Computed values

ordinary Hf–O bond near the interface between the HfO2 film and the Si(001) surface, 1.7 Å into the amorphous HfO2 from interface 1, the upper (001) face of Si against HfO2, total charge 0, reaction: Hf-O + NH3 → Hf-NH2 + H-O by DFT-r2SCAN (remark: one path at one site in one model; the bonds that change differ from those named; not checked against measurements) => EIS relative to neutral site + NH3(g) 0.98 eV, TS energy referenced to the separated reactants, neutral site and gas-phase NH3 2.48 eV, final-state energy relative to the isolated neutral site and gas-phase NH3 2.01 eV
O vacancy near the SiO2/Si0.75Ge0.25(001) interface, with Si0.75Ge0.25 strained to Si, 5.7 Å into the amorphous SiO2 from interface 1, total charge 0, reaction: Si-Si + NH3 → Si-NH2 + H-Si by DFT-HSE06 (remark: one path at one site in one model; an end point may not be fully relaxed; may include a change elsewhere in the stack; the path dips below its start; not checked against measurements) => EIS relative to neutral site + NH3(g) -0.16 eV
an O vacancy near the interface of GeO2 on Ge(001), 0.6 Å into the amorphous GeO2 from interface 1, total charge 0, reaction: among the atoms of Ge-Ge + NH3, a step that breaks N-H and forms Ge-H by DFT-r2SCAN (remark: one path at one site in one model; an end point may not be fully relaxed; the path dips below its start; not checked against measurements) => EIS relative to neutral site + NH3(g) -0.60 eV
O vacancy near the interface of amorphous SiO2 on monolayer MoS2, 2.5 Å into the amorphous SiO2 from interface 1, total charge 0, reaction: Si-Si + NH3 → Si-NH2 + H-Si by HISS (remark: one path at one site in one model; not checked against measurements) => EIS relative to neutral site + NH3(g) -0.68 eV, TS energy referenced to the separated reactants, neutral site and gas-phase NH3 0.76 eV, final-state energy relative to the isolated neutral site and gas-phase NH3 -2.19 eV
an O vacancy near the interface of HfO2/SiO2 on Si0.75Ge0.25(001) strained to Si, 0.3 Å into the Si0.75Ge0.25 from interface 1, the upper (001) face of Si0.75Ge0.25 against SiO2, total charge 0, reaction: Si-Si + NH3 → Si-NH2 + H-Si by HISS (remark: one path at one site in one model; the molecule starts bonded to another atom; not checked against measurements) => EIS relative to neutral site + NH3(g) -1.80 eV